Si2N2O in Cmc21, Al on Si's site next to a vacancy of O, charge +1, C1 symmetry | PBEsol at r²SCAN's lattice | ⟨d(Al–N)⟩ over 3 N neighbors of the defect Al: 1.762 Å